First-principles data

BaCaFe2O5 (#123) | r²SCAN+U | net magnetic moment 0.00 μB/atom
Bi9VO16 (#81) | r²SCAN | energy above competing phases 33 meV/atom
Ba35GdSnGe15O4 (Pm) | HSE06 | calculated band gap 0.00 eV
YRhO3(130) slab (#63) | r²SCAN | ionization energy 3.40 eV
LiBaYS3 (Cmcm) | r²SCAN | bulk modulus 52 GPa
lanthanum (#225) | a learned potential, on slabs that it relaxed and DFT didn't | mean surface energy of the equilibrium shape, from slabs that a learned potential relaxed and DFT didn't 0.86 J/m² | share of the equilibrium shape on its main form of face, from slabs that a learned potential relaxed and DFT didn't 49 % | flatness of the equilibrium shape, from slabs that a learned potential relaxed and DFT didn't 1 | elongation of the equilibrium shape, from slabs that a learned potential relaxed and DFT didn't 1 | sphericity of the equilibrium shape, from slabs that a learned potential relaxed and DFT didn't 0.94
Al8C3N4 (#160) | r²SCAN | shear modulus 127 GPa | Young's modulus 310 GPa
soda niter (sodium nitrate) | r²SCAN+rVV10 | shear modulus 17 GPa | Young's modulus 44 GPa; vs experiment: shear modulus = 12 GPa (nitratine, single crystal, 298 K, isotropic average)
Na2(BH4)Cl (#125) | HSE06 | calculated least direct gap 7.31 eV
Mg4In34CrSnN40(100) slab (#6), nonmagnetic calculation | r²SCAN | surface energy 1.29 J/m2
Sr2InAsO6 (#14) | HSE06 | calculated least direct gap 2.89 eV | calculated band gap with spin-orbit coupling 2.89 eV
Ca3GeO4(O2) (#36) | r²SCAN+rVV10 | density 3.69 g/cm³ | energy above competing phases 81 meV/atom | cohesive energy 5.36 eV/atom